First-principles data

According to DFT-r2SCAN, half-Heusler HfPtGe has an atomic volume of 19.3 Å^3/atom.
At the DFT-PBE level, YMg3Au4 (Im-3m) shows an atomic volume of 19.8 Å^3/atom.
At the r2SCAN+D4 level, α-HfNCl shows a magnetic moment of 0.00 Bohr magnetons per atom.
At the DFT-r2SCAN level, Li2ZnMo2N4 (P3m1) shows an atomic volume of 9.6 Å^3/atom.
At the DFT-PBEsol level, Mo3B (Cmcm) shows an atomic volume of 12.8 Å^3/atom.
According to DFT-r2SCAN, CsIr2Bi2 (I4/mmm) has a mass density of 10.60 g/cm3, a decomposition energy (negative if stable) of 147 meV per atom, an atomisation energy per atom of 3.98 eV/atom and a total DOS at the Fermi energy of 0.33 per eV per atom.
According to r2SCAN+rVV10, TlAuGe2Br4 (I4/mcm) has an atomic volume of 27.5 Å^3/atom.
According to optB86b-vdW, GaC2N3 (Cmcm) has a magnetic moment of 0.00 Bohr magnetons per atom.
At the DFT-r2SCAN level, BaPbTi2O6 (Amm2) shows an electronic part of the relative permittivity at the r²SCAN level of 5.84.
At the DFT-r2SCAN level, CaCu2 (Imma) shows a heat of formation of -0.09 eV/atom.
According to DFT (LDA), Rb2UZrO6 (Fm-3m) has a low-frequency dielectric constant of 24.7.
According to DFT-r2SCAN, chalcopyrite CuGaSe2 (I-42d) has a calculated Kane energy E_P of the lowest direct interband transition of 2.17 eV.